Pt₅B [P2₁/c, #14] | r2SCAN meta-GGA | mean Bader charge (Pt) -0.12 e | mean Bader charge (B) 0.62 e
PuVO₅ [C2/c, #15] | r2SCAN+U | mean Bader charge (Pu) 2.75 e | mean Bader charge (V) 2.31 e | mean Bader charge (O) -1.01 e
YHfCu₂Ga₂ [P6̄m2, #187] | r2SCAN meta-GGA | mean Bader charge (Y) 1.69 e | mean Bader charge (Hf) 1.52 e | mean Bader charge (Cu) -0.83 e | mean Bader charge (Ga) -0.77 e
MgPdPtCu [F4̄3m, #216] | r2SCAN meta-GGA | mean Bader charge (Mg) 1.62 e | mean Bader charge (Pd) -0.62 e | mean Bader charge (Pt) -1.21 e | mean Bader charge (Cu) 0.21 e